DFT results

crystal & method & result \\
\hline
gas-phase proton-transfer reaction TaH$_{3}$Br$_{2}$ + H$_{2}$ → TaH$_{4}$Br + HBr & ωB97X-D3(BJ) & distance between the Ta and Br atoms of the reacting bond in the first reactant 2.40 Å; Ta–Br Mayer bond order in the first reactant (reacting bond) 1.21; Hirshfeld atomic charge on tantalum in reactant 1 0.46 e; bond length r(H–H) for the reacting bond of reactant 2 0.76 Å; H–H Mayer BO (reacting bond of reactant 2) 1.00 \\
the gas-phase protolysis Ta(NH2)3Br2 + NH3 → Ta(NH2)4Br + HBr & ωB97X-D3(BJ) & distance between the Ta and Br atoms of the reacting bond in the first reactant 2.51 Å; Ta–Br Mayer bond order in the first reactant (reacting bond) 0.95; Hirshfeld atomic charge on tantalum in reactant 1 0.68 e; length of the reacting H–N bond in the second reactant 1.01 Å; second-reactant Mayer bond order for the H–N bond that undergoes reaction 1.00 \\